compound; case; method; remark; result
methylated amorphous SiO2 (a model of SiOCH), with 2.8 Si-CH3 and 1.4 OH per nm²; TiBr4 adsorbed, 1.45 nm² cell; transition-state theory on optB88-vdW//r2SCAN+rVV10; "not checked against measurements; one patch of a glass that a learned potential made; the slab may have a lower form"; "activation energy for molecular desorption from the Arrhenius equation at 250 °C 0.54 eV; log10 of the rate constant for non-dissociative desorption in s⁻¹ at 150 °C 11.1; log10 of the rate constant for non-dissociative desorption in s⁻¹ at 250 °C 12.3"
a-Si3N4 with an areal density of 4.3 per nm² for NH2 and 4.3 per nm² for NH; tetrakis(dimethylamido)hafnium adsorbed, cell footprint 1.16 nm²; transition-state theory on r2SCAN+rVV10; "not checked against measurements; one patch of a glass that a learned potential made; the adsorbed molecule has a nearly broken bond; the slab has a lower form"; "activation energy for molecular desorption from the Arrhenius equation at 250 °C 1.10 eV; log₁₀ of the Arrhenius prefactor for desorption of the intact molecule, in s⁻¹, at 250 °C 23.6; log10 of the rate constant for non-dissociative desorption in s⁻¹ at 150 °C 10.5; log10 of the rate constant for non-dissociative desorption in s⁻¹ at 250 °C 13.0"
bare (110) face of tungsten; "MoOCl4 adsorbed on a full inhibitor layer of trimethoxy(propyl)silane (bound by Si(nPr)(OMe)3 → SiC5H13O2* + CH2O* + ½ H2; 2.0 per nm²), less one molecule per cell,, cell footprint 1.48 nm²"; transition-state theory on optB88-vdW//r2SCAN+rVV10; "not checked against measurements; the reference layer relaxed to a lower form; with estimated vibrations"; "activation energy for molecular desorption from the Arrhenius equation at 400 °C 5.75 eV; log10 of the rate constant for non-dissociative desorption in s⁻¹ at 250 °C -37.5; log10 of the rate constant for non-dissociative desorption in s⁻¹ at 400 °C -25.1; log10 of the rate constant for non-dissociative desorption in s⁻¹ at 550 °C -17.3"